Computed values

| Formula | Space group | System | Theory | Remark | Result |
|---|---|---|---|---|---|
| Al2O3/SiO2/Si(001) | - | O atom (bonded to 1 Si at 1.60 Å and 1 Al at 1.72 Å with an angle of 161°; 2.2 Å into the amorphous SiO2 from the SiO2/Al2O3 interface nearest the channel's upper face) in a stack | r2SCAN ΔSCF on HSE06 geometries | atoms' shifts narrowly missed their lab check; one small model of the interface | core-level O 1s binding-energy shift (relative to the mean line inside the amorphous SiO2 on the channel's upper face) -0.77 eV |
| amorphous InGaZnO4 with a low mass density of 4.75 g cm⁻³ | - | O atom (neighbours Ga at 1.84 Å (which has 4 O), In at 2.12 Å (5 O), In at 2.12 Å (5 O)), defect-free, quenched sample 5 | LAK ΔSCF on r2SCAN geometries | not checked against measurements; a learned potential made the glass | core-level O 1s binding-energy shift (relative to its element's mean in the defect-free film) -0.01 eV |
| m-ZrO2 | - | germanium on the zirconium site (GeZr), charge -2, atom: O with 3 Zr at 2.10 to 2.16 Å and 1 Ge at 2.70 Å, 2.7 Å from the defect | PBEsol ΔSCF on r2SCAN geometries | such values missed their lab check | core-level O 1s binding-energy shift (relative to the same site in the perfect crystal) -0.86 eV; core-level O 1s binding-energy shift (relative to the mean over O's sites in the perfect crystal) -0.64 eV |
| a-In–Ga–Zn–O with cation ratio In:Ga:Zn = 2:1:1 | - | O atom (of a hydroxyl; neighbours Ga at 1.92 Å (which has 5 O), Zn at 2.03 Å (5 O), In at 2.35 Å (4 O); H at 0.975 Å; 0.98 Å from the defect) at interstitial H (charge -1; as a hydroxyl; nearest metals Ga at 2.4 Å, Zn at 2.6 Å, Ga at 2.6 Å, Ga at 2.6 Å and In at 2.9 Å) | r2SCAN ΔSCF | a learned potential made the glass; the structure isn't a minimum in HSE06; metals trap two of the electrons, and in HSE06 such forms are almost never as stable as charge +1; includes a lasting rearrangement of the glass; without the cell's charged background, about 0.2 eV higher per unit of positive charge | core-level O 1s binding-energy shift (relative to its element's mean in the defect-free film) 2.46 eV |
| pristine AlN(10-10) | - | O atom (in CHO2; bonded to C, and to Al of the surface; one of 2 alike) of reacted HCOOH (split into CHO2 (on Al) and H (on N)), coverage 1.08 per nm² | PBEsol ΔSCF on r2SCAN+rVV10 geometries | not checked against measurements; other products may be lower; less sure, as electrons probably drifted into a level that the hole pulls down | core-level O 1s binding-energy shift (relative to O bonded to C in gaseous HCOOH) -0.86 eV |
| dehydrated a-SiO2 (strained, exposed Si sites, 1.4 free OH nm⁻²) | - | O atom (in C7H5CoO2; bonded to C) of reacted CoCp(CO)2 (inserted into a surface Si-O bond), coverage 0.69 per nm² | HSE06 ΔSCF on r2SCAN+rVV10 geometries | not checked against measurements; one small patch, and a learned potential made the glass; the surface is metastable, as it has a lower form; other products may be lower | core-level O 1s binding-energy shift (relative to O bonded to C in gaseous CoCp(CO)2) -1.93 eV |
| amorphous In-Ga-Zn oxide (In:Ga:Zn = 1:1:2) | - | O atom (neighbours Ga at 1.95 Å (which has 4 O), Zn at 2.05 Å (4 O), Ga at 2.14 Å (3 O), Ga at 2.19 Å (5 O); 2.92 Å from the defect) at an O vacancy (charge 0; the missing O was bonded to 2 Ga and 1 Zn; nearest metals Ga at 1.5 Å, Ga at 1.8 Å, Ga at 3.2 Å, Zn at 3.3 Å and Zn at 3.4 Å) | LAK ΔSCF on r2SCAN geometries | not checked against measurements; a learned potential made the glass; includes a lasting rearrangement of the glass | core-level O 1s binding-energy shift (relative to its element's mean in the defect-free film) 0.78 eV |
| beta-Ga2O3 | C2/m | F on O's site next to interstitial H, charge 0, on the O site with 3 Ga at 1.84 to 1.94 Å, atom: O with 3 Ga at 1.84 to 1.87 Å, 2.3 Å from the defect | PBEsol ΔSCF on r2SCAN geometries | such values missed their lab check | core-level O 1s binding-energy shift (relative to the same site in the perfect crystal) -0.63 eV; core-level O 1s binding-energy shift (relative to the mean over O's sites in the perfect crystal) -0.52 eV |